Calculated properties

* uncovered (110) face of tungsten, C atom (in C6H15O3Si; bonded to 3 H and C; one of 3 alike) of reacted Si(OEt)4 (split into C6H15O3Si (on W) and C2H5O (on W)), surface coverage 0.88 nm⁻²: r2SCAN+rVV10 (remark: other products may be lower) length of the shortest carbon–hydrogen bond 1.09 Å, largest bonded C–H distance 1.10 Å, internuclear distance of the carbon-carbon bond 1.50 Å, height z (z = 0 at the top heavy atom of the adsorbate-free surface) 3.6 Å
* bare β-Si3N4 (0001) surface, C atom (in C2H5; bonded to 2 H and C, and to Si of the surface) of reacted ZnEt2 (split into C2H5Zn (on N and Si) and C2H5 (on Si)), surface coverage 0.67 nm⁻²: r2SCAN+rVV10 (remark: the surface is metastable, as it has a lower form; other products may be lower) length of the shortest carbon–hydrogen bond 1.09 Å, largest bonded C–H distance 1.10 Å, internuclear distance of the carbon-carbon bond 1.53 Å, adsorbate–substrate bond distance d(C–Si) 1.86 Å, height z (z = 0 at the top heavy atom of the adsorbate-free surface) 1.5 Å
* bare (0001) surface of α-Al2O3, C atom (bonded to 2 H, C and Al; C-C 1.54 Å, C-Al 2.00 Å) of intact adsorbed AlEt3, surface coverage 0.73 nm⁻²: r2SCAN+rVV10 (remark: at best metastable, as a reacted form is lower) length of the shortest carbon–hydrogen bond 1.09 Å, largest bonded C–H distance 1.10 Å, height z (z = 0 at the top heavy atom of the adsorbate-free surface) 2.5 Å
* amorphous SiO2 surface at a coverage of 4.1 OH per nm², C atom (in CH2O; bonded to 2 H and O, and to O of the surface) of reacted HCHO (inserted into a surface Si-O bond), surface coverage 0.69 nm⁻²: r2SCAN+rVV10 (remark: one small patch, and a learned potential made the glass; the surface is metastable, as it has a lower form; other products may be lower) length of the shortest carbon–hydrogen bond 1.09 Å, largest bonded C–H distance 1.10 Å, C–O bond length 1.39 Å, adsorbate–substrate bond distance d(C–O) 1.42 Å, height z (z = 0 at the top heavy atom of the adsorbate-free surface) -1.1 Å